gaseous Se(vinyl)⁺, singlet, rearranged, cation of: vinylselenium | ωB97X-D3(BJ) (remark: a ground state's spin is unsure) | shortest Se–C distance: 1.734 angstrom
gaseous SeMe(tBu) | PBE0-D3(BJ) | closest Se-C separation between the central atom and its ligands: 1.939 angstrom | largest Se-C separation between central Se and a ligand C: 1.982 angstrom | intrinsic atomic orbital charge on the central Se: 0.10 e | Bader partial charge on the Se centre: 0.13 e
gaseous Se(iPr)2⁻, doublet, in loosely held pieces, anion of: diisopropylselenium | ωB97X-D3(BJ) (remark: the ion is at best metastable) | shortest Se–C distance: 1.965 angstrom